Calculated properties

Calculations on PtSn₂Se₅S (space group Cm, no. 8) with OFR2 (remark: doubtful: it includes the strain energy of another functional's geometry) yield an energy of mixing ΔE_mix (reference states: Sn₂PtSe₆ and Sn₂PtS₆, both in space group P3̄1m) of 2.619 meV atom⁻¹.

Calculations on ZnRh₂Si (space group P4/mmm, no. 123) with MACE-MPA-0 (machine-learned potential) yield an incompressibility of 190 GPa.

Calculations on TiSnSiGeO₇ (space group P1, no. 1) with MACE-MPA-0 (machine-learned potential) yield a Hill-averaged shear modulus G_H of 50.23 GPa, a Young's modulus E in the Hill approximation of 129.1 GPa, a Poisson's ratio from the Hill-averaged bulk and shear moduli of 0.285, a polycrystalline longitudinal elastic wave velocity v_l of 6.085 km s⁻¹, a polycrystalline transverse sound velocity of 3.339 km s⁻¹ and a Debye temperature Θ_D from the average sound velocity of 474.9 K.

With PBEsol, we obtain for InGaAs2 (space group Cm) (+0.75% biaxial strain in the (001) plane) (remark: without LO-TO splitting) a maximum zone-center phonon frequency (no LO-TO splitting) of 246 1/cm.

With PET-OMAD-S (machine-learned potential), we obtain for LaIrZn (space group P-6m2) an E_f of -0.50 eV/atom.

With r2SCAN+rVV10, we obtain for ordered ZrSe₁.₅Te₀.₅ (space group P6̄m2, no. 187) an E_f of -1.27 eV/atom.

Calculations on ordered InSe₀.₂₅S₀.₇₅ (space group Cm, no. 8) (+0.5% isotropic strain within the (100) plane) with HSE06+D3(BJ) yield a theoretical energy band gap of 1.39 eV.

Calculations on WTa₂GeSi₅ (space group C2, no. 5) with PBEsol yield a ρ(300 K) of 35.8 micro-ohm cm.

Calculations on Al₃Ni₅ (space group Cmmm, no. 65) with rMS-RPBEl yield a near-Fermi-level density of states (DOS, window half-width ≈ 0.2 eV) of 0.477 states/eV per atom.

Calculations on Sr3CuAg2As3 (space group R32) (-3% biaxial strain in the (10-10) plane) with r2SCAN (remark: without LO-TO splitting) yield a maximum zone-center phonon frequency (no LO-TO splitting) of 233 1/cm.

With r2SCAN, we obtain for Ag₂CsCl₂I (space group P2₁/m, no. 11) (remark: without LO-TO splitting) a maximum zone-center phonon frequency (no LO-TO splitting) of 216 1/cm.

With HSE06, we obtain for GaZr₆Si (space group Pm3̄, no. 200) (remark: without LO-TO splitting) a maximum zone-center phonon frequency (no LO-TO splitting) of 251 1/cm.

Calculations on Al₃Ti₄ (space group P6/mmm, no. 191) with HISS yield a minimum optical phonon frequency ω_min at the Γ point (imaginary modes negative) of 156.3 1/cm.

Calculations on ScLaSbTe (space group R3m, no. 160) (lattice fixed to that of LaYSbTe) with r2SCAN yield a near-Fermi-level density of states (DOS, window half-width ≈ 0.2 eV) of 0.542 states/eV per atom, an average band velocity magnitude at E_F of 4.704 10⁵ m/s, an intraband plasma frequency ω_p (isotropic average) of 3.447 eV, an ab-plane unscreened plasma frequency of 3.448 eV, a c-axis Drude plasma frequency of 3.444 eV and a (ρλ)_avg over directions of 21.86 10⁻¹⁶ Ω m².

Calculations on HfAuGa (space group F-43m) (+3% biaxial strain in the (001) plane, other dimensions held) with PBEsol yield a strain energy of 29.40 meV atom⁻¹ and a ⟨σ_∥⟩ (tension positive) of 7.649 GPa.

Calculations on Rb₂TeO₄ (rubidium tellurate) (space group I4̄2m, no. 121) with SevenNet-0+D3(BJ) (machine-learned potential) yield an E_f of -1.43 eV/atom.